{"formula": "bulk AlF3 crystal", "sg": "R-3c", "case": "etch reaction AlF3(s) + pyridine(g) → AlF3(py)(g) (py = pyridine)", "xc": "r2SCAN+rVV10", "overall reaction energy per atom removed [eV]": 1.42}
{"formula": "the gas-phase reaction WFCl5 → WCl5 + F", "xc": "a collision-limit estimate on PBE0-D3(BJ)", "remark": "not checked against measurements; spin-orbit coupling is treated only roughly", "log10 of an upper bound on the high-pressure rate constant in s⁻¹ (200 °C)": -22.1, "log10 of an upper bound on the high-pressure rate constant in s⁻¹ (300 °C)": -15.2, "log10 of an upper bound on the high-pressure rate constant in s⁻¹ (400 °C)": -10.4}
{"formula": "GaF3(01-12) with one added GaF3 unit", "case": "reaction Ga(acac)2* + F* + Sn(acac)2(g) → Ga(acac)3* + SnF(acac)(g) at the added Ga atom (originally bonded to 6 F), 2.01 nm² cell", "xc": "HSE06-D3(BJ)//r2SCAN+rVV10", "remark": "not checked against measurements; a state may be metastable; crowded by its periodic images", "reaction energy of the ligand's uptake [eV]": 0.43}
{"formula": "O vacancy that has trapped two H in amorphous In–Ga–Zn oxide of composition In:Ga:Zn = 5:1:6", "case": "mean over sites", "xc": "HSE06 + transition-state theory with r2SCAN prefactors", "remark": "a learned potential made the glass; not checked against measurements", "log10 of the lowest-barrier hop's rate per second (charge 0, H moves among the metals, at 100 °C)": 3.7, "log10 of the lowest-barrier hop's rate per second (charge 0, H moves among the metals, at 250 °C)": 6.3, "log10 of the lowest-barrier hop's rate per second (charge 0, H moves among the metals, at 400 °C)": 7.8}
{"formula": "bare RuAl(110) surface", "case": "C atom (bonded to 3 H and N, and to Ru of the surface; one of 2 alike) of intact adsorbed Sn(NMe2)4, coverage 1.00 per nm²", "xc": "RPBE ΔSCF on r2SCAN+rVV10 geometries", "remark": "its lab check passed, but had no case like this; partly dissociated, with a bond stretched by over 18%; at best metastable, as a reacted form is lower", "core-level C 1s binding energy (from the Fermi level, calibrated to one measured line) [eV]": 285.21}
{"formula": "diamond cubic Si", "sg": "Fd-3m", "case": "interstitial Au, in its lowest form at each charge", "xc": "DFT-r2SCAN", "lowest principal value of the elastic dipole (positive if it expands the crystal) (charge +1, Fermi level at the valence band top) [eV]": 9.1, "middle principal value of the elastic dipole (positive if it expands the crystal) (charge +1, Fermi level at the valence band top) [eV]": 12.4, "highest principal value of the elastic dipole (positive if it expands the crystal) (charge +1, Fermi level at the valence band top) [eV]": 12.4}
{"formula": "low-density amorphous InGaZnO4 (5.53 g/cm³)", "case": "In atom (bonded to 5 O; 3.73 Å from the defect) at interstitial H (charge -1; as H on metal; nearest metals Zn at 1.7 Å, Zn at 1.7 Å, Ga at 3.3 Å, Zn at 3.5 Å and In at 3.7 Å)", "xc": "DFT-r2SCAN", "remark": "not checked against measurements; a learned potential made the glass; usually not the lowest form at this charge; without the cell's charged background, about 0.2 eV higher per unit of positive charge; with the core hole its sign may differ", "initial-state In 1s binding-energy shift (relative to its element's mean in the defect-free film) [eV]": -0.15, "initial-state In 1s binding-energy shift (relative to the same atom without the defect) [eV]": -0.01}
{"formula": "amorphous GaZnO_x (Ga/Zn = 1/1)", "case": "O atom (bonded to 2 Ga and 2 Zn at 1.87 to 2.12 Å), defect-free, quenched sample 1", "xc": "LAK on r2SCAN geometries", "remark": "such values missed their lab check; a learned potential made the glass", "quadrupole coupling C_Q of ¹⁷O [MHz]": -3.29}
{"formula": "HfO2/nitrided SiO2 on Si(001)", "case": "O atom (bonded to 2 Si at 1.61 to 1.62 Å with an angle of 141°; 1.7 Å into the amorphous SiO2 from the Si/SiO2 interface at the channel's lower face) in a stack", "xc": "PBEsol ΔSCF on HSE06 geometries", "remark": "atoms' shifts narrowly missed their lab check; one small model of the interface", "core-level O 1s binding-energy shift (relative to the mean line inside the amorphous SiO2 on the channel's upper face) [eV]": 0.19, "initial-state part of the O 1s shift (relative to the mean line inside the amorphous SiO2 on the channel's upper face) [eV]": 0.21, "final-state (screening) part of the O 1s shift (relative to the mean line inside the amorphous SiO2 on the channel's upper face) [eV]": -0.02}
{"formula": "clean copper (111) surface", "case": "reaction Ru(tmm)(CO)3 → Ru(tmm)(CO)2* + CO* (Ru(tmm)(CO)3 = tricarbonyl(trimethylenemethane)ruthenium) at a full inhibitor layer of butanethiol (bound by BuSH → C4H9S* + ½ H2; 6.1 per nm²), less one molecule per cell,, 1.48 nm² cell", "xc": "r2SCAN+rVV10", "remark": "not checked against measurements; from a constrained structure, not a true saddle; the inhibitors move aside, over an unknown barrier", "transition-state energy (relative to the separated reactants) [eV]": 1.98, "activation barrier (from the adsorbed state) [eV]": 2.54, "shift of the transition-state energy by the inhibitor (inhibited less uninhibited surface, each at its best site) [eV]": 2.74}
{"formula": "nitrogen incorporated in place of oxygen in an amorphous oxide of In, Ga and Zn in the atomic ratio 4:1:1", "case": "mean over sites, Fermi level at the conduction band minimum, against ½N2 and ½O2", "xc": "DFT-r2SCAN", "remark": "a learned potential made the glass; not checked against measurements, and a related check on crystals missed", "formation energy (charge +1) [eV]": 5.24, "formation energy (charge -1) [eV]": 4.56}
{"formula": "Si-terminated C54-TiSi2(111) surface with one Si atom at 0.6 Å depth replaced by Sn", "case": "axes a < b < c", "xc": "rev-vdW-DF2", "remark": "this method missed its lab check on pure metals; the clean surface is partly reconstructed", "substitution energy (Sn taken from solid α-Sn, Si returned to solid Si) [eV]": 0.08, "segregation energy (from the like site 4.4 Å deep, negative if this site is favored) [eV]": -1.22}
{"formula": "Zn_Sn in free-standing monolayer SnO", "xc": "r2SCAN+rVV10", "remark": "a further charge may be stable", "most stable charge with Fermi level in mid gap [e]": 0.00}
{"formula": "clean tungsten (110) surface", "case": "reaction C3H9Si* + H2O → C3H10OSi + H* at a full inhibitor layer of chlorotrimethylsilane (bound by SiMe3Cl → SiC3H9* + Cl*; 2.0 per nm²), 1.48 nm² cell", "xc": "optB88-vdW//r2SCAN+rVV10", "remark": "r2SCAN+rVV10 missed its lab check on layers' densities and losses", "reaction energy (from the separated reactants to the adsorbed products) [eV]": -1.54, "reaction energy (from the separated reactants to the separated products) [eV]": -0.33, "desorption energy of the gaseous product [eV]": 1.21}
{"formula": "a-SiO2 with 4.1 OH/nm²", "case": "etch step (*O)SiF3 + HF(g) → *OH + SiF4(g) (HF breaking the last Si-O back bond, with a neighbouring group of the surface as the proton's relay; once the site has reacted with 1 HF), at a site where one Si atom starts bonded to F at 1.56, F at 1.57, F at 1.57, O at 1.59 Å, 1.45 nm² cell", "xc": "r2SCAN+rVV10", "remark": "one patch of a glass that a learned potential made; one site of one small amorphous model; the saddle covers only a later part of the step; the surface is metastable, as it has a lower form", "zero-point correction to the activation barrier (from the adsorbed state) [eV]": -0.07, "zero-point correction to the transition-state energy (relative to the separated reactants) [eV]": 0.02}
{"formula": "reaction Cu(acac)2* → Cu(acac)* + acac* on Al-terminated θ-CuAl2(001) precovered with 5.5 CH3 per nm²", "case": "1.83 nm² cell, acac: acetylacetonate", "xc": "optB88-vdW//rev-vdW-DF2", "remark": "the same calculation in rev-vdW-DF2 missed its lab check on clean surfaces' barriers; the saddle has no imaginary mode on a rigid slab; the surface itself rearranges; the layer rearranges into a higher form than its reference, and a lower one may exist; the clean surface's value is doubtful; it binds differently on the clean surface", "energy of the transition state less that on the clean surface, both relative to the gas [eV]": 1.31}